Simulation summary

MACE-MPA-0 (machine-learned potential) gives Sc2GaAlO6 (space group P-6m2) (+2.4% uniaxial strain along [11-20], other dimensions held) an energy difference ΔE with respect to the unstrained lattice of 5.401 meV per atom and a uniaxial stress (tension positive) of 6.369 GPa.
rev-vdW-DF2 gives WB4 (space group Immm) (under biaxial strain of -1.5% in the (001) plane) a DOS within ~0.2 eV of E_F of 0.087 states/eV per atom.
r2SCAN predicts that forsterite (Mg2SiO4) (uniaxial strain ε = -0.75% along [100]) has an electron band mass of 0.42 m₀.
vdW-DF-C09 gives CsO (space group Immm) (under biaxial strain of +1% in the (100) plane) an energy difference ΔE with respect to the unstrained lattice of 0.917 meV per atom and an average of the two in-plane principal stresses (tension taken as positive) of 0.617 GPa.
revPBE predicts that GeSi11 (space group P-4m2) (+3.6% biaxial strain in the (001) plane) (remark: doubtful: the gap is so narrow that the bands may be crossed or inverted) has a calculated E_g of 0.10 eV.
HSE06@PBE gives LiSrGaP2 (space group I-4m2) a calculated E_g^dir of 1.554 eV.
PBE+U predicts that SrLaFe4O7 (space group C2) has a maximum local spin moment of 3.950 Bohr magnetons.
r2SCAN gives YLuSi2O7 (space group C2) (uniaxial strain ε = +1.6% along [001]) a calculated E_g^dir of 5.415 eV.